First-principles data

compound	system	theory	remark	A_iso(⁸⁹Y) [MHz]	anisotropic ⁸⁹Y hyperfine parameter b (A∥ = a + 2b) [MHz]
bixbyite Y2O3	bismuth dopant on an yttrium site (BiY), charge +1, spin 1/2, on the Y site with 6 O at a mean 2.28 Å, about S6 symmetry, nucleus: Y with 6 O at 2.24 to 2.33 Å, 4.03 Å from the atom with the most spin, mean of 6 alike	r²SCAN on HSE06 geometries	this charge is never the stable one; the isotropic part lacks core polarization	-1.21	-0.37